With r2SCAN meta-GGA, we obtain for the Mo-Ag compound MoAg (Cmmm, #65) a N(E) within ~0.2 eV of E$_F$ of 0.692 states/eV per atom and a ⟨v$_F$⟩ of 5.676 10⁵ m/s. With DFT (PBEsol), we obtain for the Pd-Zn compound PdZn (Pm-3m, #221) (on the lattice of AuZn) a N(E) within ~0.2 eV of E$_F$ of 0.452 states/eV per atom, a ⟨v$_F$⟩ of 6.407 10⁵ m/s, an elastic stiffness coefficient c$_{11}$ of 85.53 GPa, an elastic stiffness coefficient c$_{12}$ of 96.34 GPa and an elastic stiffness coefficient c$_{44}$ of 55.60 GPa. With PW91, we obtain for the Ni-Cu-Al compound NiCuAl$_2$ (Imm2, #44) (+0.5% uniaxial strain along [001]) a N(E) within ~0.2 eV of E$_F$ of 0.373 states/eV per atom and a ⟨v$_F$⟩ of 6.841 10⁵ m/s. Calculations on the Ta-Ag compound Ta$_3$Ag (Pm-3n, #223) with DFT (PBE) yield a N(E) within ~0.2 eV of E$_F$ of 1.448 states/eV per atom. With DFT-LDA, we obtain for ReSSe (P6$_3$mc, #186) a N(E) within ~0.2 eV of E$_F$ of 0.697 states/eV per atom. Calculations on bcc Cs (-3% biaxial strain in the (111) plane) with r2SCAN meta-GGA yield a N(E) within ~0.2 eV of E$_F$ of 1.188 states/eV per atom and a ⟨v$_F$⟩ of 5.689 10⁵ m/s. With DFT (PBE), we obtain for CaCuOS (Pmmm, #47) (at 3 GPa) (remark: doubtful) a N(E) within ~0.2 eV of E$_F$ of 0.243 states/eV per atom. With DFT-LDA, we obtain for the Mn-Fe-Pd-Ni compound MnFePd$_3$Ni$_3$ (Amm2, #38) a N(E) within ~0.2 eV of E$_F$ of 0.743 states/eV per atom, a degree of spin polarisation around E$_F$ of -34.88 % and a highest spin magnetic moment among all atomic sites of 3.412 Bohr magnetons. Calculations on In$_2$AlN$_2$As (P3m1, #156) with PBEsol+D3(BJ) yield a N(E) within ~0.2 eV of E$_F$ of 0.201 states/eV per atom. With RPBE, we obtain for CuO (copper oxide) (P4$_2$/mmc, #131) (at 2 GPa) a N(E) within ~0.2 eV of E$_F$ of 0.571 states/eV per atom and a ⟨v$_F$⟩ of 2.892 10⁵ m/s. With DFT (PBEsol), we obtain for the Ag-Cu-Al compound Ag$_2$Cu$_2$Al (Immm, #71) (+2.4% biaxial strain in the (100) plane) a N(E) within ~0.2 eV of E$_F$ of 0.269 states/eV per atom. With r2SCAN+rVV10, we obtain for InB$_2$N$_2$Sb (P3m1, #156) (at 1.5 GPa) a N(E) within ~0.2 eV of E$_F$ of 0.123 states/eV per atom.